Computed values

With HSE, we obtain for Be2AsBr in I-42d a calculated band gap of 3.0 eV.

Calculations on Ca$_2$Mg$_2$As$_2$Se in R$\bar{3}$m, #166 with HSE yield a calculated band gap of 2.2 eV.